CaTi2O4-type Fe<sub>3</sub>O<sub>4</sub>
functional: derived from displacements and Berry phases for the dielectric response (r²SCAN+U)
mean frequency of the polar vibrations: 61 cm⁻¹

Na<sub>2</sub>ZnGeO<sub>4</sub> (space group Pc, #7)
functional: r²SCANh
static permittivity: 5.9

Nb<sub>3</sub>AsTe<sub>3</sub> (space group P6<sub>3</sub>/m, #176)
functional: r²SCAN, at 300 K with vibrations
volume at 300 K with vibrations by r2SCAN: 24.64 Å³ per atom

Sc<sub>5</sub>CN<sub>4</sub> (space group I4/m, #87)
functional: r²SCAN
density: 4.17 g/cm³
energy above competing phases: 100 meV/atom
cohesive energy: 6.45 eV/atom
states at Fermi level: 0.28 per eV per atom

SrPtGe (space group P2<sub>1</sub>3, #198)
functional: r²SCAN+rVV10
theoretical band gap: 0.00 eV

Ag2ZnSiS4 (space group Pc), (010) surface
functional: r²SCAN+rVV10
ionization energy: 6.13 eV

Ag<sub>2</sub>CdSnTe<sub>3</sub>S (space group P1, #1)
functional: r²SCAN
density: 5.70 g/cm³
energy above competing phases: 19 meV/atom
cohesive energy: 2.78 eV/atom

Ga (space group Fm-3m)
functional: r²SCAN+rVV10
energy of formation: 0.13 eV/atom